Computed values

TaVS₅ (I4mm, No. 107) (at 1 GPa) was studied in LDA, where its electronic DOS in a window of about ±0.2 eV centered on the Fermi energy equals 0.540 states/eV per atom.
TiTaSi₂ (P4/mmm, No. 123) was studied in LDA, where its electronic DOS in a window of about ±0.2 eV centered on the Fermi energy equals 0.592 states/eV per atom and its ⟨vF⟩ equals 4.029 10⁵ m/s.